First-principles data

[DFT-PBEsol] Na₂LiCa₆N₃Se₃ (space group C2/m, monoclinic), -1.5% (100) biaxial strain: computed bandgap = 0.54 eV
[DFT-HSE06] Ga6NP3As2 (space group Pm): computed bandgap = 0.24 eV
[GW (G0W0 from PBEsol)] γ′-Pt₃Al, +2% (111) biaxial strain: computed bandgap = 0.00 eV
[rev-vdW-DF2] B₂S₂O₉ (space group C2, monoclinic): computed bandgap = 6.68 eV
[v2-sregTM] B2 NiMn, +2% axial strain along [001] at fixed cross-section: computed bandgap = 0.00 eV [measured: unstrained NiMn (L1_0, P4/mmm): band gap 0 eV (a metal, no gap)]
[DFT (LDA)] Ru7Al (space group P-6m2): computed bandgap = 0.00 eV
[DFT-PBEsol] rubidium nickel fluoride Rb₂NiF₅ (space group P4/mmm, tetragonal), (100)-layered antiferromagnetic order: computed bandgap = 0.00 eV
[PBEsol+DMFT] Mo₅Ni₆Al intermetallic (space group Immm, orthorhombic), at the lattice parameters of Fe₅Ni₆Al: computed bandgap = 0.00 eV
[DFT-HSE06] tungsten ruthenium cobalt silicide WRu₃CoSi₅ (space group P4mm, tetragonal), +2.4% (001) biaxial strain: computed bandgap = 0.00 eV
[HSEsol] CaPtAl₂ intermetallic (space group Cmcm, orthorhombic), at the lattice parameters of BaPtAl₂: computed bandgap = 0.00 eV
[DFT-PBEsol] lead hafnium sulfide PbHfS₃ (space group R3c, rhombohedral): computed bandgap = 1.15 eV
[DFT-PBEsol] barium platinum oxide BaPtO₃ (space group P6₃/mmc, hexagonal), at the lattice parameters of BaNiO₃ (remark: doubtful: the gap is so narrow that the bands may be crossed or inverted): computed bandgap = 0.05 eV
[HISS] W₂MoCo₃ intermetallic (space group Pmm2, orthorhombic), +1.2% (010) biaxial strain: computed bandgap = 0.00 eV
[DFT-HSE06] In₄N₂PAs (space group Pm, monoclinic): computed bandgap = 0.00 eV
[DFT (LDA)] Y₃Pd₂Zn₄ intermetallic (space group C2/m, monoclinic): computed bandgap = 0.00 eV
[HISS] dysprosium zinc silicide DyZnSi (space group P6̄m2, hexagonal): computed bandgap = 0.00 eV
[DD-RSH-CAM] lithium zinc oxide Li₁₀Zn₄O₉ (space group P4₂/nmc, tetragonal), under biaxial strain of +1.5% in the (001) plane, other dimensions fixed: computed bandgap = 6.02 eV
[DFT-HSE06] RbK4LiAs2 (space group R-3m): computed bandgap = 1.04 eV
[PBE0] zirconium tin platinum selenide ZrSnPt₂Se₈ (space group P2/m, monoclinic): computed bandgap = 1.63 eV
[DFT-HSE06] Ga₃NAs₂ (space group I4̄m2, tetragonal): computed bandgap = 0.31 eV
[DFT-HSE06] Fe2Te (space group Cmcm): computed bandgap = 0.00 eV
[DFT (LDA)] Mg₂Co₃Ga intermetallic (space group R3̄m, rhombohedral): computed bandgap = 0.00 eV
[DFT-HSE06] potassium gold copper selenide K₂AuCuSe₂ (space group C2/m, monoclinic): computed bandgap = 2.33 eV
[DFT-PBEsol] In₄MnPd₅ intermetallic (space group P4/mmm, tetragonal), at the lattice parameters of Mg₄MnPd₅: computed bandgap = 0.00 eV